Computed values

1. monoclinic hafnium oxide (P21/c), lanthanum substituting for hafnium adjacent to niobium substituting for hafnium (LaHf–NbHf), in its lowest form at each charge: DFT-r2SCAN (remark: not checked against measurements) transition level above valence band (+1/0) 0.02 eV, pressure coefficient of the transition level's height above the valence band (+1/0) 2 meV/GPa, pressure coefficient of the transition level's depth below the conduction band (+1/0) 3 meV/GPa
2. ordered Hf0.5Zr0.5O2 (Pc), antimony substituting for hafnium (SbHf), net spin 0 μB at charge +1 and 1 μB at charge 0: DD-r2SCAN (remark: one charge is never the lowest (negative U)) transition level above valence band (+1/0) 4.05 eV, transition level below conduction band (+1/0) 2.28 eV